Simulation summary

1. a shorted capacitor of polar (Pca21) Hf0.5Zr0.5O2 (001) between O-ended RuO2(100) electrodes, 8 cation planes thick, ordered alloy, rutile RuO2 strained to fit the film, abrupt single-domain model, polarization counted from cubic fluorite, with 1/2 O added and 1/2 H added for each outermost cation at its top interface, polarized away from the top interface: PBEsol with a finer k-mesh on r2SCAN+rVV10 geometries (remark: not checked against measurements; an energy is sensitive to spin; the film became distorted at an interface; the reference film became distorted at an interface; includes any change in the interface's reconstruction) ΔE (stoichiometric to hydroxylated interface, O2 and H2 references, 0 K, uncorrected) -0.84 eV per OH added
2. ferroelectric Pca2_1 ZrO2(001) film sandwiched between Ti-terminated TiN(111) electrodes under short-circuit conditions, 8 cation planes thick, rock-salt TiN strained to fit the film, abrupt single-domain model, polarization counted from cubic fluorite, with 1/2 O added and 1/2 H added for each outermost cation at its top interface, polarized toward the top interface: RPBE on r2SCAN+rVV10 geometries (remark: not checked against measurements; includes any change in the interface's reconstruction) ΔE (stoichiometric to hydroxylated interface, O2 and H2 references, 0 K, uncorrected) -5.22 eV per OH added